Simulation summary

NbTa4TiC6 in Cm, -4.5% uniaxial strain along [010] / GGA-PBE / longest distance from C to its first shell of neighbours: 2.279 Å / mean transverse strain: 1.098 %
TiTa3C4 in Pmmm, +3% uniaxial strain along [010] / GGA-PBE / longest distance from C to its first shell of neighbours: 2.293 Å / mean transverse strain: -0.375 %
SiC in Pmm2, +1.2% biaxial strain in the (010) plane / r²SCAN / longest distance from C to its first shell of neighbours: 1.904 Å / strain normal to the (010) plane: -0.623 %
Si5C3Ge2 in Cm, +2.4% uniaxial strain along [001] / GGA-PBEsol / longest distance from C to its first shell of neighbours: 1.935 Å / mean transverse strain: -0.775 %